First-principles data

Compound  Functional  Computed smallest direct gap [eV]  experiment
α-PbO2-type germanium dioxide  TPSSh  3.318  GeO2 (rutile, P42/mnm): optical gap 5.35 eV (direct-allowed transition)